Calculated properties

Calculations on Sr on Al's site in In3AlAs4 [P-43m] (an ordered alloy) with HSE06 (remark: not checked against measurements) yield an emission width at 300 K (electron capture at charge 0) of 0.21 eV.